Simulation summary

Formula, Space group, System, Functional, Result
Zn2Au2Sr, "I4/mmm, No. 139", "Zn-site Cd, with 10% cadmium", PBEsol, DOS within ~0.4 eV of E_F 0.407 states/eV per atom
Nb2Ta4C3, "P3m1, No. 156", "neutral Ta-on-Nb antisite defect (site 1 of 2), supercell size: 36 atoms", SCAN+rVV10, DOS within ~0.4 eV of E_F 0.283 states/eV per atom
TiRhPdCu, Pmmm, "neutral Pd-on-Ti antisite, 32-atom cell", r2SCAN, DOS within ~0.4 eV of E_F 0.371 states/eV per atom
TiV2, Fd-3m, -, r2SCAN, DOS within ~0.4 eV of E_F 2.232 states/eV per atom
hexagonal tantalum diboride, -, "Ta-site Ce, with 25% cerium", r2SCAN+SOC, DOS within ~0.4 eV of E_F 0.382 states/eV per atom
AuRh4La2As3, "P-4m2, No. 115", "neutral vacant As site (4-fold site), supercell size: 30 atoms", r2SCAN+SOC, DOS within ~0.4 eV of E_F 0.617 states/eV per atom
CoTa6C3S6, "C2/m, No. 12", "neutral vacant C site (site 1 of 2), supercell size: 32 atoms", r2SCAN, DOS within ~0.4 eV of E_F 0.366 states/eV per atom; spin polarisation near the Fermi level -5.95 %; M_tot per cell 3.04 μB; maximum local spin moment 1.772 μB
SnPtMg, "P-62m, No. 189", "Pt-site Al (next to 3 Mg and 6 Sn), 1 out of 9", mBEEF, DOS within ~0.4 eV of E_F 0.331 states/eV per atom
Ti2NbBa3O9, "P-3m1, No. 164", "neutral Nb-on-Ti antisite defect, supercell size: 30 atoms", r2SCAN, DOS within ~0.4 eV of E_F 0.223 states/eV per atom
Sn4Zn3AgBa2, "P-4m2, No. 115", "neutral Sn-on-Zn antisite defect (4-fold site), supercell size: 30 atoms", HSE06, DOS within ~0.4 eV of E_F 0.266 states/eV per atom
InY2P, "R-3m, No. 166", "neutral vacant P site, supercell size: 28 atoms", HSEsol, DOS within ~0.4 eV of E_F 0.410 states/eV per atom
Cu2CaAs2, "Cmme, No. 67", "Cu-site Zn (5-fold site), 1 out of 12", PBEsol, DOS within ~0.4 eV of E_F 0.259 states/eV per atom
Ga3Zn2Ca, "P6/mmm, No. 191", "Zn-site In, 1 out of 12", HISS, DOS within ~0.4 eV of E_F 0.290 states/eV per atom
Ba3Ag2, R-3, "Ca substituting for Ba (14-fold site), 1 in 18", HSE06, DOS within ~0.4 eV of E_F 0.801 states/eV per atom
CrB-type nickel monoboride, -, "Ni-site Sb, 1 out of 12", HSE06, DOS within ~0.4 eV of E_F 0.280 states/eV per atom
Ga4Zn3Ca2Si, "C222, No. 21", "Ga-site Hg (site 2 of 3), 1 out of 12", LDA, DOS within ~0.4 eV of E_F 0.274 states/eV per atom